Calculated properties

Task: estimate the PBEsol result for a single Ag adatom at an A step (with a square microfacet) of Rh(111).
Answer: shortest distance to an Rh atom at the bottom of the step 2.72 Å, q$_{Bader}$ at the step foot 0.08 e and absolute Hirshfeld spin magnetic moment at the base of the step 0.00 μB